Computed values

Crystal, Space group, Method, Result
Y₂CuZnAs₂O₂, P-4m2, DFT-PBEsol, electronic density of states near the Fermi level (within about 0.2 eV) 0.192 states/eV per atom; Voigt–Reuss–Hill shear modulus 42.00 GPa; Young's modulus (Voigt–Reuss–Hill average) 108.2 GPa; stiffness matrix element C11 172.8 GPa; stiffness matrix element C12 64.62 GPa; stiffness matrix element C13 56.36 GPa
CsRbAu₂Cl₂F₄, Cm, HSEsol, computed minimum direct band gap 2.664 eV